| Crystal | Space group | Theory | Result |
|---|---|---|---|
| YNiCu4 | P-6m2, No. 187 | r2SCAN meta-GGA | E_form -0.22 eV/atom |
| KLi2NbO4 | P3_121, No. 152 | r2SCANh | magnetic moment 0.00 Bohr magnetons per atom |